First-principles data

Formula; Symmetry; Case; Method; Remark; A_iso(⁹⁵Mo) [MHz]; Anisotropic ⁹⁵Mo hyperfine constant b (A∥ = a + 2b) [MHz]
3C-SiC; F-43m, cubic; Mo_Si, 3C polytype, charge 0, spin 1, about Td symmetry, nucleus: Mo with 4 C at 2.03 Å, part of the defect and with the most spin; DD-PBE0 on HSE06 geometries; "transition-metal guests' couplings missed their lab check; the orbital term is left out, and may be large"; 52.5; 0.00
wurtzite GaN; P63mc; interstitial Mo, charge +3, spin 3/2, about Cs symmetry, nucleus: Mo with 6 N at 2.04 to 2.45 Å and 5 Ga at 2.44 to 2.69 Å, part of the defect and with the most spin; HSE06; "transition-metal guests' couplings missed their lab check; the orbital term is left out, and may be large"; 72.1; -0.91